Simulation summary

- MoSi$_2$(101)/ZnTiO$_3$(0001) interface, fit 2: r²SCAN+rVV10 (remark: this method failed a lab check: work of separation) work of separation per unit area 1.37 J/m^2
- Dy$_2$O$_3$(110)/GeAsSe(001) interface: r²SCAN+rVV10 work of separation per unit area 0.421 J/m^2, d$_{min}$ (film–substrate) 2.81 Å, interface dipole barrier -0.471 eV
- SrBi$_2$Ta$_2$O$_9$(100)/As$_2$Te$_3$(001) interface: r²SCAN+rVV10 work of separation per unit area 0.384 J/m^2, d$_{min}$ (film–substrate) 1.85 Å, interface dipole barrier 0.241 eV
- InGaAs$_2$(100) [zincblende (110)]/BaMgF$_4$(010) interface: r²SCAN+rVV10 work of separation per unit area 0.624 J/m^2, d$_{min}$ (film–substrate) 2.37 Å, interface dipole barrier 0.867 eV